First-principles data

formula; system; method; remark; result
gaseous TiCpMe3; name: (cyclopentadienyl)trimethyltitanium; r2SCAN-D4//ωB97X-D3(BJ); not checked against measurements; "vertical ionization energy 8.53 eV; adiabatic ionization energy (the cation is rearranged) 6.49 eV; vertical electron affinity 0.08 eV; adiabatic electron affinity 0.52 eV; anion vertical detachment energy 0.80 eV"
gaseous MoCl3(NMe2); name: trichloro(dimethylamido)molybdenum; r2SCAN-D4//ωB97X-D3(BJ); not checked against measurements; "vertical ionization energy 7.48 eV; adiabatic ionization energy 7.25 eV; vertical electron affinity 1.00 eV; adiabatic electron affinity 1.94 eV; anion vertical detachment energy 2.74 eV"
gaseous BBrI2; name: bromodiiodoborane; B2GP-PLYP-D3(BJ)//ωB97X-D3(BJ); -; vertical ionization energy 9.34 eV
gaseous La(tBu)Cl2; name: (tert-butyl)dichlorolanthanum; PBE0-D3(BJ)//ωB97X-D3(BJ); not checked against measurements; "vertical ionization energy 7.65 eV; adiabatic ionization energy (the cation is rearranged) 6.82 eV; vertical electron affinity 0.98 eV; adiabatic electron affinity 1.06 eV; anion vertical detachment energy 1.16 eV"
gaseous PtS; name: platinum monosulfide; PBE0-D3(BJ)//ωB97X-D3(BJ); not checked against measurements; "vertical ionization energy 9.21 eV; adiabatic ionization energy 9.21 eV"
gaseous NBr; name: nitrogen monobromide; r2SCAN-D4//ωB97X-D3(BJ); not checked against measurements; "vertical ionization energy 10.74 eV; adiabatic ionization energy 10.62 eV; vertical electron affinity 0.60 eV; adiabatic electron affinity (the anion is in loosely held pieces) 1.15 eV; anion vertical detachment energy (the anion is in loosely held pieces) 3.33 eV"
gaseous SeO(OH); name: hydroxooxoselenium; B2GP-PLYP-D3(BJ)//ωB97X-D3(BJ); not checked against measurements; "vertical ionization energy 9.05 eV; adiabatic ionization energy 8.93 eV; vertical electron affinity 1.03 eV; adiabatic electron affinity 1.41 eV; anion vertical detachment energy 1.66 eV"
gaseous Hf(OH)4; name: tetrahydroxohafnium; B2GP-PLYP-D3(BJ)//ωB97X-D3(BJ); not checked against measurements; "vertical ionization energy 11.11 eV; adiabatic ionization energy 10.53 eV"
gaseous MnBr2; name: manganese dibromide; ωB97M-V//ωB97X-D3(BJ); "not checked against measurements; spin-contaminated"; "vertical ionization energy 10.36 eV; adiabatic ionization energy 10.28 eV"
gaseous NbH3; name: niobium trihydride; ωB97M-V//ωB97X-D3(BJ); "not checked against measurements; a structure keeps a stray imaginary mode"; "vertical ionization energy 8.31 eV; adiabatic ionization energy 8.01 eV; vertical electron affinity 1.14 eV; adiabatic electron affinity 1.32 eV"
gaseous Si(NSi2H6); name: (disilylamido)silicon; CCSD(T)//ωB97X-D3(BJ); not checked against measurements; "vertical ionization energy 6.71 eV; adiabatic ionization energy 6.32 eV; vertical electron affinity 0.58 eV; adiabatic electron affinity 0.91 eV; anion vertical detachment energy 1.18 eV"
gaseous CuF2; name: copper difluoride; ωB97M-V//ωB97X-D3(BJ); -; vertical ionization energy 13.15 eV
gaseous Re(OH)3; name: trihydroxorhenium; ωB97M-V//ωB97X-D3(BJ); not checked against measurements; "vertical ionization energy 7.83 eV; vertical electron affinity 0.30 eV; adiabatic electron affinity 0.60 eV; anion vertical detachment energy 1.68 eV"
gaseous SiHCl2I; name: dichloroiodosilane; CCSD(T)//ωB97X-D3(BJ); -; "vertical ionization energy 10.12 eV; adiabatic ionization energy 9.76 eV"
gaseous GaCl(OiPr); name: chloro(isopropoxo)gallium; r2SCAN-D4//ωB97X-D3(BJ); not checked against measurements; "vertical ionization energy 8.42 eV; vertical electron affinity 1.78 eV; adiabatic electron affinity 2.57 eV; anion vertical detachment energy 3.17 eV"
gaseous TaEtCl4; name: tetrachloro(ethyl)tantalum; B2GP-PLYP-D3(BJ)//ωB97X-D3(BJ); not checked against measurements; "vertical ionization energy 10.19 eV; adiabatic ionization energy 8.64 eV; vertical electron affinity 1.76 eV; adiabatic electron affinity 2.04 eV; anion vertical detachment energy 2.30 eV"